Calculated properties

Co (space group #194), free-standing 0.74 nm thick (11-20) film, 6-monolayer film, J ∥ [0001], 300 K | GGA-PBEsol (remark: not checked against measurements) | ballistic conductance per unit width at E − E_F = -0.2 eV: 9.88 G₀/nm | ballistic conductance per unit width at E − E_F = -0.1 eV: 9.34 G₀/nm | ballistic conductance per unit width at E − E_F = +0.1 eV: 10.2 G₀/nm | ballistic conductance per unit width at E − E_F = +0.2 eV: 11.8 G₀/nm
amorphous InGaZnO₄ (a-InGaZnO₄), Ga atom (bonded to 5 O at 1.88 to 2.04 Å), undefected host, quenched structure no. 7 | r²SCAN (remark: such values missed their lab check; a learned potential made the glass) | nuclear quadrupole coupling constant C_Q of ⁷¹Ga: -15.5 MHz | asymmetry parameter η of the electric field gradient tensor: 0.11
alpha-quartz O₂Si (space group #154), nearest-neighbor F_O–Fᵢ pair, global-minimum configuration found for each charge state | HSE06 (remark: the pair may not be bound; not checked against measurements) | lowest principal value of the elastic dipole tensor for q = -2, E_F = E_VBM (positive = expansive): 1.9 eV | P_2 (principal elastic dipole components ordered P_1 ≤ P_2 ≤ P_3, positive = expansive), q = -2, E_F = E_VBM: 4.3 eV | most positive principal value of the elastic dipole tensor for charge state -2, Fermi level pinned at the VBM (positive for an expansive defect): 6.8 eV
NHNH adsorbed on Mo(321) | r2SCAN+rVV10//rev-vdW-DF2 (remark: the same calculation in rev-vdW-DF2 missed its lab check on binding energies) | harmonic Gibbs free energy of adsorption at 10 Pa and 200 °C: -2.58 eV | harmonic Gibbs free energy of adsorption at 10 Pa and 300 °C: -2.32 eV | harmonic Gibbs free energy of adsorption at 10 Pa and 400 °C: -2.06 eV
monoclinic HfO2 (space group P21/c), B on Hf's site | r2SCAN with HSE06 band edges + a polaron self-interaction correction (remark: such peaks were too low in GaN; this method missed its lab check on levels) | emission maximum assuming radiative electron capture by a center of charge 0: 3.28 eV
SiH3(NiPr2) adsorbed on bare TiN(100), coverage 0.86 per nm², intact | r2SCAN+rVV10 | E_def,surf: 0.35 eV | distortion energy of the adsorbate, E_dist,ads: 2.41 eV | interaction energy of the deformed adsorbate and surface: -4.44 eV | non-local dispersion part of the adsorption energy: -0.71 eV
dissociation of adsorbed HCOOH to adsorbed HCO and OH on the Ru(0001) surface with CO preadsorbed at a coverage of 9.8 nm⁻², slab area 1.02 × 10⁻¹⁴ cm² per cell | optB88-vdW//rev-vdW-DF2 (remark: not checked against measurements) | reaction energy for separately adsorbed reactants and products: 0.06 eV
β-N₄Si₃, nearest-neighbor Si_N–Va_N pair, 3-fold Si-coordinated N site (mean distance 1.74 Å) and 3-fold Si-coordinated N site (mean distance 1.74 Å), total magnetic moment 1 μB for q = -1 and 0 μB for q = -2 | HSE06 (remark: one charge is never the lowest (negative U); such values missed their lab check) | emission bandwidth at 0 K for electron capture by a center of charge -1: 0.49 eV | full width at half maximum of the emission band at 0 K for hole capture at charge -2: 0.52 eV
free-standing (011) slab of monoclinic (P21/c) Hf₀.₅Zr₀.₅O₂ with 8 cation layers, layered Hf/Zr ordering, 5 adsorbed H₂O per face, 38 Å² surface cell | r2SCAN+rVV10 (remark: not checked against measurements) | interlayer relaxation between cation layers 1 and 2 relative to the bulk (numbered from the surface, averaged over both faces): 2.8 % | interlayer relaxation between cation layers 2 and 3 relative to the bulk (numbered from the surface, averaged over both faces): -0.8 % | interlayer relaxation between cation layers 3 and 4 relative to the bulk (numbered from the surface, averaged over both faces): 2.0 % | interlayer relaxation between cation layers 4 and 5 relative to the bulk (numbered from the surface, averaged over both faces): -0.4 %
RuAl intermetallic (space group #221), C trapped at a vacancy of Al, 4 Ru and 1 Al around the carbon atom | r2SCAN+rVV10 on rescaled r2SCAN geometries (remark: not checked against measurements; the lone vacancy reconstructs, with one Ru atom moved from its own site to a site of Al) | interstitial C–vacancy binding energy without zero-point correction (positive = attractive): 1.17 eV | zero-point-corrected vacancy binding energy E_bind of interstitial C (ZPE from r2SCAN, positive when binding is favorable): 1.19 eV
gas-phase reaction PH2(vinyl) → PH3 + C2H2 | ωB97M-V//PBE0-D3(BJ) (remark: not checked against measurements) | enthalpy of reaction at 298 K: 150.9 kJ mol⁻¹ | Gibbs energy change on reaction at 298 K and 1 bar: 112 kJ mol⁻¹ | Gibbs energy change on reaction at 500 K and 1 bar: 85 kJ mol⁻¹ | Gibbs energy change on reaction at 700 K and 1 bar: 59 kJ mol⁻¹
wurtzite GaN, Ti_Ga, charge 0, spin 1/2, about Cs symmetry, nucleus: Ga with 4 N at 1.94 to 1.95 Å, 3.2 Å from the atom with the most spin, mean of 2 alike | PBEsol on HSE06 geometries (remark: the sign means little, as η is near 1) | e²qQ/h for ⁶⁹Ga: 1.20 MHz